1. Al₂O₃ in the amorphous state, reaction Al-O + H2O → Al-OH + H-O of one molecule with one Al-O bond, at one 1.83 Å bond selected for low transition-state and product energies, attacked Al coordinated by 5 O, leaving O by 3 Al, Al–O–Al angles of 118° and 148° to the breaking bond: PBE0-D3(BJ) on r2SCAN+rVV10 geometries (remark: the same calculation in r2SCAN+rVV10 missed its lab check on reaction energies; a learned potential made the glass; other bonds change too; the search is unsure in glasses with a metal; includes a lasting rearrangement of the glass) E(product) − E(empty glass) − E(free molecule) -0.92 eV